Simulation summary

the second transition state in the aqueous oxidation of the Si-Sb bond of SiH2(OH)-SbH2 (a cluster model of antimony-doped silicon) by peracetic acid, 3 further explicit waters, etchant at 1 mol/L, multistep oxidation; at this point: Sb-O forms, Si-Sb breaks, O-O breaks and 2 H transfers by B3LYP-D4/C-PCM → Si-Sb distance (bond to the leaving group) 2.708 Å, magnitude of the imaginary frequency 394 cm-1